Calculated properties

1. HgMgSeTe (space group No. 6): PBEsol bulk modulus 43 GPa
2. GeHfSiTi (space group No. 11): MACE-MPA-0 (machine-learned potential) bulk modulus 148 GPa
3. MnPtS2Se2 (space group No. 10): r2SCAN+rVV10 (remark: not the ground state) bulk modulus 41 GPa
4. HfBi2Sb (space group Cmc21): PBEsol bulk modulus 75 GPa
5. AsBa2Pd6Si (space group No. 166): PET-MAD-S 1.6 (machine-learned potential) bulk modulus 97 GPa
6. Ag2Ta3 (space group No. 139): EAM (force field) (remark: doubtful: it relaxed to a cell whose proportions differ from the given one's by over 8%) bulk modulus 139 GPa
7. Fe2Pd5Pt2 (space group No. 12): MACE-MPA-0 (machine-learned potential) bulk modulus 181 GPa
8. Mn2Pd3Ag4Au2 (space group C2/m): PET-OMat-S (machine-learned potential) bulk modulus 115 GPa